| Crystal | Space group | Method | Remark | Result |
|---|---|---|---|---|
| H2 K1 O2 Rb1 | I4/m | DFT (r2SCAN) | - | electron effective mass 0.44 m_0 |
| Ni | I4/mmm | DFT (r2SCAN) | - | 3d-projected electron count per Ni site in the occupied bands 8.8; occupied Ni 3d band center relative to the Fermi level -2.21 eV |
| B6 Br1 Na2 O10 Rb1 | Pnma | DFT (r2SCAN) | - | r2SCAN Eg w/o SOC 5.67 eV |
| Ag2 Ba1 Mg2 Sn2 | R-3m | DFT (r2SCAN) | - | modulus of rigidity 26.3 GPa; Young's modulus E 66.5 GPa; Poisson ratio 0.26; mass density 5.91 g/cc; bulk modulus B 46.5 GPa; universal anisotropic index 1.9 |
| Bi1 F6 Mo1 | R-3 | r2SCAN+U | - | electron effective mass 0.86 m_0 |
| Ba1 Cu1 F6 Ga1 | C2 | DFT (r2SCAN) | - | shortest Ga–F bond length 1.87 angstrom; shortest Cu–F bond length 1.92 angstrom; shortest Ba–F bond length 2.60 angstrom |
| Ni1 P1 Se4 | C2/m | r2SCAN+rVV10 | - | stiffness coefficient c44 47.6 GPa; stiffness coefficient c55 28.2 GPa; stiffness coefficient c66 10.1 GPa; stiffness coefficient c15 -12.7 GPa; stiffness coefficient c25 -9.2 GPa; stiffness coefficient c35 -37.8 GPa |
| C1 Co1 In1 Y2 | P4/mmm | DFT (r2SCAN) | - | magnetic moment 0.00 Bohr magnetons per atom |
| Ca1 N1 Sn1 Sr2 | P4/mmm | r2SCAN+rVV10 | - | mean atomic volume 26.6 Å3/atom |
| Mg1 Pd7 Si2 | I4/mmm | DFT (r2SCAN) | - | mean atoms-in-molecules (AIM) charge on Mg 1.61 e; mean atoms-in-molecules (AIM) charge on Pd -0.51 e; mean atoms-in-molecules (AIM) charge on Si 0.99 e |
| Ge1 Mg5 Sc6 | Cmmm | DFT (r2SCAN) | - | electric field gradient (EFG) Vzz at germanium nuclei -2.00 ×10²¹ V/m²; electric field gradient asymmetry η at the germanium nucleus 0.84; Ge quadrupolar coupling magnitude 9.49 MHz; highest nuclear quadrupole resonance frequency of germanium 1.49 MHz |
| Ba2 Ga2 Sr1 | Immm | DFT (r2SCAN) | - | hyperbolic window width 0.00 eV; avg. Im ε_inter for λ from 800 to 2500 nm 21 |
| Bi2 C3 O9 | I213 | DFT (r2SCAN) | - | rate of change of the band gap with pressure -24.0 meV/GPa; calculated derivative of the band gap with respect to ln V 1.35 eV; calculated dE_g^dir/d ln V 0.99 eV; bulk modulus B 56.4 GPa |
| Bi1 Cu3 Pd4 | P4/mmm | hybrid DFT (HSE06) | - | calculated bandgap 0.00 eV |
| RbKFe4S6 | Amm2 | DFT (r2SCAN) | - | separation of the two highest valence bands in the VBM spin channel 0.00 eV |
| Na3Sr(BO3)2 | P-3m1 | DFT (r2SCAN) | - | Sr 4d contribution to N(EF) in states per eV per Sr atom 0.058; B 2p contribution to N(EF) in states per eV per B atom 0.002; O 2p contribution to N(EF) in states per eV per O atom 0.66 |
| Ga1 Ru5 Sc4 | P4/mmm | DFT (r2SCAN) | - | imaginary part of the dielectric constant due to interband transitions at 3 eV 13; imaginary part of the dielectric constant due to interband transitions at 5 eV 12 |
| GdMg2Ag | Fm-3m | DFT (r2SCAN) | - | max. atomic-sphere spin moment ms 7.37 Bohr magnetons |
| Ga1 Gd3 O6 | Cmc21 | DFT (r2SCAN) | - | c-axis hole effective mass 1.2 m_0; hole eff. mass (a direction) 4.8 m_0; effective hole mass parallel to b 8.2 m_0 |
| Co1 Mg15 | P-6m2 | DFT (r2SCAN) | - | magnetic moment 0.10 Bohr magnetons per atom |
| F11 Sr1 Zr2 | Ibam | DFT (r2SCAN) | - | 4d-projected electron count per Zr site in the occupied bands 1.4; occupied Zr 4d band center relative to the Fermi level -2.70 eV; 2p-projected electron count per F site in the occupied bands 5.5; occupied F 2p band center relative to the Fermi level -1.44 eV |
| La4 Ni3 Pt1 | Pmm2 | DFT (r2SCAN) | - | (ρλ)_max (worst transport axis) 21.2 ×10⁻¹⁶ Ω m² |
| Cs1 Cu1 Dy2 S4 | Cmcm | r2SCAN shifted to the HSE06 gap | 4f levels left out | calculated E_onset − Eg 1.37 eV; threshold energy for direct absorption of 10 per micrometer 3.58 eV; optical absorption coefficient for vertical transitions at a wavelength of 589 nm 0.35 per μm; ideal solar cell efficiency η (thickness L = 0.5 μm, direct absorption) 9.9 % |
| RbKPtP2 | Cmcm | r2SCAN+rVV10 | - | atomization energy per atom with SOC 3.49 eV per atom |
| sodium rhodizonate (NaC3O3) | - | r2SCAN shifted to the HSE06 gap | - | refractive index at 589 nm for light polarized along a 3.13; index of refraction for b-polarized light (589 nm) 1.47; refractive index along the c axis at 589 nm 2.25 |
| Al1 Ca3 P3 | P-1 | r2SCAN+rVV10 | - | effective mass mn* for electrons 22° away from [1−10] 0.65 m_0; effective mass mn* for electrons 16° away from [110] 0.92 m_0; electron effective mass me* at 2° from c 1.4 m_0 |
| SmNiIn | P-62m | DFT (r2SCAN) | - | imaginary part of the dielectric constant due to interband transitions at 0.5 eV 48; imaginary part of the dielectric constant due to interband transitions at 0.75 eV 34; imaginary part of the dielectric constant due to interband transitions at 1 eV 32; imaginary part of the dielectric constant due to interband transitions at 1.25 eV 21; imaginary part of the dielectric constant due to interband transitions at 1.5 eV 21; imaginary part of the dielectric constant due to interband transitions at 2 eV 23 |
| Co1 In1 La6 | C2/m | DFT (r2SCAN) | - | In quadrupolar coupling magnitude 40.3 MHz; highest nuclear quadrupole resonance frequency of indium 6.62 MHz |
| In1 Ir1 N1 Sr2 | P4/mmm | DFT (r2SCAN) | - | (ρλ)_max (worst transport axis) 15.0 ×10⁻¹⁶ Ω m² |
| Rb2AgAsS4 | P-1 | r2SCAN+rVV10 | - | electron effective mass 0.66 m_0 |
| Hf3 Sn1 Zr2 | Cmmm | DFT (r2SCAN) | - | electric field gradient (EFG) Vzz at zirconium nuclei 3.64 ×10²¹ V/m²; electric field gradient asymmetry η at the zirconium nucleus 0.74; Zr quadrupolar coupling magnitude 15.5 MHz; highest nuclear quadrupole resonance frequency of zirconium 4.28 MHz; electric field gradient (EFG) Vzz at tin nuclei 1.36 ×10²¹ V/m²; electric field gradient asymmetry η at the tin nucleus 0.38 |
| As1 Po1 Ru1 | P21/c | DFT (r2SCAN) | - | electric field gradient (EFG) Vzz at ruthenium nuclei 4.19 ×10²¹ V/m²; electric field gradient asymmetry η at the ruthenium nucleus 0.79; Ru quadrupolar coupling magnitude 46.6 MHz; highest nuclear quadrupole resonance frequency of ruthenium 12.8 MHz; electric field gradient (EFG) Vzz at arsenic nuclei -18.6 ×10²¹ V/m²; electric field gradient asymmetry η at the arsenic nucleus 0.88 |